* AlIn₅Cu₃ (space group P3m1, No. 156), on the lattice of Pt3In5Al: PBE density of states within about 0.2 eV of the Fermi level 0.339 states/eV per atom
* ZrSnTe4, sheet: LDA density of states within about 0.2 eV of the Fermi level 0.388 states/eV per atom
* AlGaN₂ (space group P3m1, No. 156), -1% uniaxial strain along [0001]: PBEsol mean transverse strain 0.204 %
* CsSnBr2I (space group Amm2), +2% uniaxial strain along [001], other dimensions held: PBEsol energy relative to the unstrained cell 1.714 meV/atom, uniaxial stress, positive in tension 0.684 GPa